Computed values

ZnMg4Se2Te3 [I-4m2] by DFT (r2SCAN) -> mass density 3.943 g cm⁻³, avg. NN distance r_NN 2.638 Å, cell parameter a 4.378 Å, average distance from the Mg site to its 4 nearest neighbors 2.687 Å
Ba3RhO6 [C2/m, No. 12] by DFT (r2SCAN) (remark: not the ground state) -> mass density 6.083 g cm⁻³, avg. NN distance r_NN 2.143 Å, cell parameter a 10.43 Å, b 6.040 Å, c-axis lattice parameter 6.325 Å, ∠(a, c) of the conventional cell 123.2 °
MnAlIn [Imma] by DFT (r2SCAN) (remark: not the ground state) -> mass density 5.521 g cm⁻³, avg. NN distance r_NN 2.689 Å, cell parameter a 5.667 Å, b 6.482 Å, c-axis lattice parameter 6.443 Å, average distance from Al to its 10 nearest neighbors 2.935 Å
IrSi [P4/nmm, No. 129] by DFT (r2SCAN) -> mass density 13.22 g cm⁻³, avg. NN distance r_NN 2.408 Å, cell parameter a 3.237 Å, c-axis lattice parameter 5.279 Å, average distance from the Ir site to its 6 nearest neighbors 2.506 Å [lab value: IrSi (Pnma): density = 13.065 g/cm³ (X-ray)]
SrZnGaGe2 [I-4m2, No. 119] by DFT-PBEsol -> mass density 5.870 g cm⁻³, avg. NN distance r_NN 2.732 Å, cell parameter a 4.542 Å, c-axis lattice parameter 10.09 Å, average distance from the Zn site to its 8 nearest neighbors 2.903 Å
LaCo4Al3 [R-3m, No. 166] by DFT (r2SCAN) -> mass density 6.573 g cm⁻³, avg. NN distance r_NN 2.455 Å, cell parameter a 3.989 Å, c-axis lattice parameter 25.05 Å, average distance from the Co site to the atoms in its nearest-neighbour shell 2.561 Å
V2S5 [C2/c] by DFT (r2SCAN) -> mass density 3.384 g cm⁻³, avg. NN distance r_NN 2.142 Å, cell parameter a 15.18 Å, b 5.873 Å, c-axis lattice parameter 5.916 Å, ∠(a, c) of the conventional cell 102.6 ° [lab value: V2S5 (phase not stated): density = 3 g/cm³ (288 to 298 K)]
ScInCdAl [Pmmm, No. 47] by DFT (r2SCAN) -> mass density 6.144 g cm⁻³, avg. NN distance r_NN 3.042 Å, cell parameter a 4.271 Å, b 4.333 Å, c-axis lattice parameter 4.369 Å, average distance from the Cd site to its 12 nearest neighbors 3.058 Å